AgCuS (copper silver sulfide) in Cmcm, no. 63, (010) surface plane, 10.1 Å film | DFT (LDA) | ionisation energy 5.02 eV
ullmannite (nickel antimonide sulfide), Fe incorporated on the Ni sublattice, 1 in 8 | PET-OMat-S (machine-learned potential) | substitution energy 0.14 eV
AgAl in P-6m2, Pd substituting for Ag, 5.56% Pd | DFT-PBE | electronic DOS in a window of about ±0.4 eV centered on the Fermi energy 0.270 states/eV per atom
GeBi2Te4 in R-3m, no. 166 | hybrid DFT (HSE06) | computed bandgap 0.87 eV; vs lab value: band gap = 0.23 eV